First-principles data

Within rev-vdW-DF2, atomic Ni adsorbed on Si-terminated NiSi2(111) precovered with 5.2 CH3 per nm² (1.15 nm² cell) is found to have a shortest Ni–Si bond length between adsorbate and surface of 2.21 Å and a shortest Ni_ads–Ni_surf distance of 2.57 Å.